compound, space group, system, functional, result
CsTl2BS3, P21/m, -, r2SCAN+rVV10, computed least direct gap 2.16 eV
Cu8In4Al4Te15S, P1, temperature: 300, "PET-OMAD, anharmonic (SCPH), static frequency at 300 K, on a structure that the potential relaxed and DFT didn't", static frequency of the lowest optical mode at Γ at 300 K by SCPH in a learned potential 38 cm⁻¹